Within HSE06, CsAgTe (space group Pmma) is found to have a calculated E_g of 2.19 eV.
orthorhombic FeMg₅SiO₈ (space group Immm, No. 71) was studied in HSE06, where its calculated E_g equals 3.63 eV.
Experiment gives Cu2S (phase not stated) a band gap of 1.2 eV (0 K). monoclinic dicopper sulfide (space group P2₁, No. 4) was studied in HSE06, where its calculated E_g equals 1.61 eV.
ScGe (space group Cmcm) was studied in r²SCAN, where its calculated E_g equals 0.00 eV.
Within HSE06, orthorhombic LS2 (space group Ccc2, No. 37) is found to have a calculated E_g of 7.13 eV.
rhombohedral AuNbTaC (space group R3̄m, No. 166) was studied in r²SCAN, where its calculated E_g equals 0.00 eV.
Within r²SCAN, hexagonal AlRhMg₂ (space group P6₃/mmc, No. 194) is found to have a calculated E_g of 0.00 eV.
orthorhombic AlMgRbS₃ (space group C222₁, No. 20) was studied in r2SCAN+rVV10, where its calculated E_g equals 3.72 eV.